Within DFT-PBEsol, wurtzite Al0.75Sc0.25N with Ga on 25% of the cation sites (stress-free, one quasi-random Al24Sc12Ga12N48 cell, single domain) (remark: not checked against measurements) is found to have an elastic modulus C11 of 303 GPa, an elastic modulus C12 of 141 GPa, an elastic modulus C13 of 123 GPa, an elastic modulus C33 of 243 GPa and an elastic modulus C44 of 89 GPa.

H⁺ dissociation from N$_2$H$_5$⁺ (the conjugate acid of N$_2$H$_4$) in aqueous medium (ligand, in any protonation state: hydrazine) was studied in r2SCAN-D4/SMD//B3LYP-D4 with no outer waters and a literature proton hydration energy (remark: the same calculation in ωB97M-V/SMD missed its lab check; the method's mean absolute error on like measurements is 3.4 log units), where its pK_a at 25 °C equals 7.9.

a (11$\bar{2}$8) twin in TaN (WC prototype) was studied in DFT-PBEsol (remark: not checked against measurements), where its E$_{GB}$ equals 2.801 J/m^2.

The Mg$_\text{Si}$–V$_\text{O}$ pair in α-quartz silicon dioxide in P3$_2$21 (-1 charge state, S = 1/2, symmetry close to C1) was studied in r2SCAN on HSE06 geometries, where its spin population summed over all Mg atoms equals 0.08 electrons, its spin population summed over all O atoms equals 0.25 electrons and its spin population summed over all Si atoms equals 0.66 electrons.

Within r2SCAN+rVV10, adsorbed SiBr$_4$ on β-Si$_3$N$_4$(0001) with surface densities of 6.0 nm⁻² NH$_2$ and 6.0 nm⁻² NH (molecular adsorbate, areal density 0.67 nm⁻²) is found to have a total Bader charge summed over the adsorbate atoms, net of nuclear charge of 0.00 e and an adsorption-induced change in vacuum level, ΔE$_{vac}$ of 0.09 eV.

Within DFT-HSE06, Mg on Zr's site in ZrO2 in Pca21 (remark: the host's gap may be too narrow) is found to have a trap level E$_t$ − E$_v$ (0/-2) of 1.41 eV and a trap depth E$_c$ − E$_t$ (0/-2) of 4.12 eV.

Within optB88-vdW//rev-vdW-DF2, CHCO* dissociation to CHC* + O* at the (211) surface of rhodium (remark: the same calculation in rev-vdW-DF2 missed its lab check) is found to have an activation barrier relative to the adsorbed reactant of 1.44 eV.

Within HSE06-D3//r2SCAN+rVV10, Ga(CH3)3/GaN(10$\bar{1}$0) (clean surface) (coverage 1.01 per nm², reacted: split into GaCH3 (on Ga and N) and 2 × CH3 (on Ga), 2 Ga-C bonds opened) (remark: not checked against measurements; other products may be lower) is found to have an energy of reactive adsorption from the gas phase, negative for exothermic adsorption of -2.82 eV.

Within CCSD(T)//ωB97X-D3(BJ), the gas-phase dissociative ionization e⁻ + SnH2(SiH3) → SnH(SiH3)⁺ (rearranged) + H + 2 e⁻ (remark: not checked against measurements) is found to have a 0 K thermochemical threshold energy of 9.53 eV.

Within DD-PBE0 on HSE06 geometries, a vacancy of Hf in HfO2 in Pca21 (charge -1, spin 1/2, about C1 symmetry, nucleus: Hf with 7 O at 2.08 to 2.29 Å, 2.97 Å from the atom with the most spin) (remark: the state is in doubt; the electron may be partly the host's own) is found to have a Voronoi spin population of the atom of 0.008 electrons.

the gas-phase dissociation TiCl2(OEt)⁻ → TiCl(OEt) + Cl⁻ was studied in ωB97M-V//ωB97X-D3(BJ) (remark: not checked against measurements), where its dissociation energy (T = 0 K) equals 2.49 eV.

Within DFT-HSE06, LaPd$_2$Si$_2$ in I4/mmm (remark: not checked against measurements) is found to have an A$_{FS}$ (sum of spin-up and spin-down) of 25.0 Å⁻², a Fermi velocity averaged over the Fermi surface of 8.26 ×10⁵ m/s and a DOS at E$_F$ of 0.357 states/(eV atom).

Within PBEsol ΔSCF on r2SCAN+rVV10 geometries, a surface Mo atom (bonded to H and 10 Mo; level with the adsorbate-free surface's top heavy atom; one of 2 alike) beside reacted H2 (split into 2 × H (on Mo)) on adsorbate-free Mo (110) facet (adsorbed at an areal density of 0.89/nm²) (remark: other products may be lower) is found to have a Mo 3d5/2 BE (vs. E$_F$, one-point calibration to experiment) of 227.69 eV and a Mo 3d5/2 binding energy shift relative to the substrate peak of -0.21 eV.

An O atom (bonded to 2 Ga and 1 Zn; 3.18 Å from the defect) at an O vacancy holding one H (charge +1; as H on metal; the missing O was bonded to 2 In and 1 Ga; nearest metals In at 2.1 Å, In at 2.1 Å, Ga at 2.8 Å, Zn at 3.7 Å and Ga at 3.9 Å) in amorphous In-Ga-Zn oxide (In:Ga:Zn = 2:1:1) was studied in DFT-r2SCAN (remark: such values missed their lab check; a learned potential made the glass; includes a lasting rearrangement of the glass), where its nuclear quadrupole coupling constant C_Q of ¹⁷O equals 4.33 MHz and its quadrupolar asymmetry parameter η$_Q$ equals 0.66.

Within r2SCAN+rVV10, wurtzite GaN with Ca on 16.7% of the cation sites and Zr on 16.7% of the cation sites (stress-free, one quasi-random Ga32Ca8Zr8N48 cell, single domain) (remark: not checked against measurements) is found to have an elastic modulus C11 of 242 GPa, an elastic modulus C12 of 126 GPa, an elastic modulus C13 of 113 GPa, an elastic modulus C33 of 216 GPa and an elastic modulus C44 of 64 GPa.

H bound to the Ti vacancy in TiSi$_2$ (titanium disilicide) in Fddd (H coordination: 2 Si + 1 Ti) was studied in PBEsol on rescaled r2SCAN geometries (remark: not checked against measurements), where its vacancy trapping energy of interstitial hydrogen neglecting zero-point energy (positive when trapping is favorable) equals 0.22 eV and its vacancy trap binding energy for the hydrogen interstitial (attraction positive, r2SCAN ZPVE included) equals 0.25 eV.

Heusler Au$_2$InSc (after r2SCAN structural relaxation) was studied in DFT-r2SCAN, where its Fermi velocity averaged over the Fermi surface equals 8.56 ×10⁵ m/s.

Within DFT-r2SCAN, an O atom (bonded to 1 In and 3 Zn; 3.57 Å from the defect) at an O vacancy holding two H (charge +2; as one H on metal and a hydroxyl; the missing O was bonded to 2 In and 1 Ga; nearest metals Ga at 1.7 Å, In at 2.1 Å, Zn at 3.2 Å, In at 3.3 Å and Zn at 3.4 Å) in amorphous 5:1:6 indium-gallium-zinc oxide (remark: such values missed their lab check; a learned potential made the glass) is found to have a nuclear quadrupole coupling constant C_Q of ¹⁷O of 1.85 MHz and a quadrupolar asymmetry parameter η$_Q$ of 0.75.

Within DFT-HSE06, cubic Laves phase Al2Lu in Fd-3m (remark: not checked against measurements) is found to have an A$_{FS}$ (sum of spin-up and spin-down) of 21.2 Å⁻², a Fermi velocity averaged over the Fermi surface of 6.32 ×10⁵ m/s and a DOS at E$_F$ of 0.454 states/(eV atom).

Within B3LYP-D4/C-PCM, Si–O scission (cluster: Si(OSiH$_3$)(CH$_3$)$_2$-OSiH$_3$, model for: low-k OSG, etchant: aq. HF$_2$⁻) (associative pathway, 3 additional explicit waters, etchant concentration 1 mol/L) (remark: this method missed its lab check) is found to have a Gibbs free energy increase at 25 °C between the two points that define the ωB97M-V barrier of 89.8 kJ mol⁻¹.

Within r2SCAN+rVV10, the reaction PhPO3H2 → C6H6O3P* + H* (by O-H scission; PhPO3H2 = phenylphosphonic acid) on amorphous Al2O3 with 7.2 OH per nm² (1.11 nm² cell) (remark: this method missed its lab check on barriers; a lower path may exist; includes a surface proton's move; one patch of a glass that a learned potential made; other bonds change too; the slab has a lower form) is found to have a ΔE‡ (from the adsorbed state) of 0.86 eV.

ordinary oxygen site in the vicinity of the interface of amorphous HfO$_2$ on amorphous InGaZn$_4$O$_7$ (6.6 Å into the amorphous InGaZn4O7 from interface 2, total charge +1, reaction: O-H → H on another O, sought towards the channel's middle) was studied in r2SCAN + harmonic transition-state theory (remark: one path at one site in one model; only H's modes are counted; no tunnelling; not checked against measurements), where its H/D KIE for the reverse step at 125 °C equals 3.9 and its H/D KIE for the reverse step at 400 °C equals 2.4.

Within HSE06 (partly with r2SCAN force constants) + T-matrix and Boltzmann transport, O$_\text{i}$ in zinc-blende gallium(III) phosphide (defect conc. 1E20/cm³, charge 0) (remark: the same calculation in r2SCAN missed its lab check; rough, as an atom is too loosely held to be harmonic) is found to have a κ$_{ph}$ at T = 200 K of 71.8 W/m·K, a κ$_{ph}$ at T = 400 K of 40.7 W/m·K and a κ$_{ph}$ at T = 600 K of 29.0 W/m·K.

Within PBE0-D3(BJ)//ωB97X-D3(BJ), gaseous GaMe2(OiPr) (name: isopropoxodimethylgallium) (remark: not checked against measurements) is found to have a vertical IP of 9.19 eV, an adiabatic ionization energy of 8.41 eV, an AEA of 0.07 eV and a VDE of the anion of 0.99 eV.

Pt(MeCp)Me3 adsorbed on bare W(110) (coverage 0.88 per nm², reacted: split into PtC8H13 (on W) and CH3 (on W), 3 Pt-C bonds opened) was studied in r2SCAN+rVV10 (remark: this method missed its lab check; other products may be lower), where its energy of reactive adsorption from the gas phase, negative for exothermic adsorption equals -4.78 eV.

CH3CC adsorbed on Al/Sc-terminated Al3Sc(111) was studied in optB88-vdW//rev-vdW-DF2 (remark: the same calculation in rev-vdW-DF2 missed its lab check), where its formation energy referenced to gas-phase CH$_4$ and H$_2$ equals 3.27 eV.

Within PBE0-D3(BJ)//ωB97X-D3(BJ), the gas-phase ion-pair formation e⁻ + YCl3(NHMe2) → YCl3⁻ + HNMe2⁺ + e⁻ (remark: not checked against measurements) is found to have a 0 K thermochemical threshold energy of 8.17 eV.

An O atom (bonded to 4 In; 3.79 Å from the defect) at interstitial H (charge +1; as a hydroxyl; nearest metals Ga at 2.5 Å, Ga at 2.7 Å, In at 2.7 Å, In at 2.7 Å and Ga at 2.8 Å) in non-crystalline In-Ga oxide of metal composition In:Ga = 1:1 was studied in HSE06 on r2SCAN geometries (remark: such values missed their lab check; a learned potential made the glass; the sign means little, as η is near 1), where its nuclear quadrupole coupling constant C_Q of ¹⁷O equals 2.88 MHz.

Within r2SCAN+rVV10, N substituting for O at the 180° domain wall on (100) in ferroelectric orthorhombic (Pca2_1) Hf$_{0.5}$Zr$_{0.5}$O$_2$ (with the tetragonal pattern reversed and the polar layers in register, cations ordered in planes that alternate along c, charge -1, defect at (0.25, 0.25, 0.25) of the non-polar parent's cell, 4-fold O site, one defect per 51 Å² of wall) (remark: not checked against measurements; uncorrected for its images' field, which can attract the wall) is found to have an energy difference between the two domains (absolute value) of 0.004 eV.

Within ωB97X-D3(BJ), gaseous MePO3H2⁺ (doublet, cation of: methylphosphonic acid) is found to have a carbon–hydrogen bond length of 1.092 Å, a C–P interatomic distance of 1.753 Å, a shortest P–O bond length of 1.550 Å, a longest bonded P–O distance of 1.593 Å and an oxygen–hydrogen bond length of 0.970 Å.

Within optB88-vdW//rev-vdW-DF2, the (211) surface of WSi2 in I4/mmm (outer planes as cut: Si/W/Si/Si at depths of 0.0/0.5/1.0/1.4 Å, axes: 3.2 × 3.2 × 7.9 Å) (remark: not checked against measurements) is found to have a surface energy per unit area of 2.33 J/m^2.

hydrolysis of the In–P bond in the InP cluster model InCl$_2$(H$_2$O)-PH$_2$ by H2O in aqueous solution (3 extra explicit H2O, pure water, hydrolysis reaction) was studied in LC-ωPBE-D3(BJ)/SMD//B3LYP-D4 (remark: this method missed its lab check; the change with temperature is unreliable; the metal has fewer neighbors than in many solids, so may react far more easily than its film; the metal may hold too few waters; ωB97M-V's barriers on metals are below measured ones), where its log10 k (Eyring, per bond, k in s⁻¹, 80 °C, pure water) equals 1.7 and its log10 k (Eyring, per bond, k in s⁻¹, 160 °C, pure water) equals 2.1.